Simulation summary

At the r²SCAN level, Mo replacing Nb (Mo_{Nb}) (next to 6 S) in NbSSe in P6̄m2 (1 of 8 replaced) shows a DOS near EF (about ±0.4 eV) of 0.611 states/eV per atom. According to rVV10, Nb replacing Ta (Nb_{Ta}) in Hf₃TaSe₇Te in P3m1 (1 of 4 replaced) has a lattice constant a of 3.751 Å, a c lattice constant of 25.23 Å, an average bond length at the dopant site (6 nearest neighbors) of 2.691 Å and a relative variation of the volume per atom of 0.026 %. According to DFT-LDA, an isolated sheet of BiSc₃Se₂Te₄ has a computed band gap Eg of 0.69 eV. At the GGA-PBEsol level, Si in R3̄m ((111) biaxial strain, ε∥ = -2.4%) shows a lattice constant a of 3.751 Å and a c lattice constant of 9.525 Å.